Calculated properties

1. Ru(0001) (clean) vs. a-HfO₂ (6.7 OH nm⁻²), initial uptake of tetrakis(dimethylamido)hafnium after the inhibitor C6H6 (100 Pa; a layer with a one-molecule gap in each cell wherever it stays), gas-phase precursor at a pressure of 10 Pa: transition-state theory on r2SCAN+rVV10 (no better than guessing on published processes) (remark: this method missed its lab check on sticking probabilities; first steps on ideal surfaces, not a film's selectivity; one patch of a glass that a learned potential made; the limits are for a further step that takes 1 s or no time; this approach missed its lab check on selectivity; uptake on Ru(0001) is rough) lower limit of log10 of the uptake rate on Ru(0001) over that on HfO2 (150 °C) -5.0, lower limit of log10 of the uptake rate on Ru(0001) over that on HfO2 (250 °C) -6.1, upper limit of log10 of the uptake rate on Ru(0001) over that on HfO2 (150 °C) -2.2, upper limit of log10 of the uptake rate on Ru(0001) over that on HfO2 (250 °C) -3.8